{"formula": "Ni2AgCu2", "sg": "I4mm", "xc": "EAM (force field)", "shear modulus (VRH average) [GPa]": 37.06, "E_VRH [GPa]": 100.4, "stiffness matrix element C11 [GPa]": 170.1, "stiffness matrix element C12 [GPa]": 60.07, "stiffness matrix element C13 [GPa]": 106.3, "stiffness matrix element C33 [GPa]": 161.1}
{"formula": "InGa4P3Sb2", "sg": "Imm2", "case": "-0.8% uniaxial strain along [001]", "xc": "HSE06", "atomic volume [Å³ per atom]": 24}
{"formula": "Ru2N", "sg": "I41/amd", "xc": "HSE06", "remark": "doubtful: it includes the strain energy of another functional's geometry", "formation energy [eV atom⁻¹]": 0.6}
{"formula": "TiCo5", "sg": "F-43m", "case": "on the lattice of HfCo5", "xc": "PBEsol+DMFT", "maximum PM-phase persistent d-shell moment [Bohr magnetons]": 1.516, "highest instantaneous on-site magnetic moment of the d electrons [Bohr magnetons]": 1.834}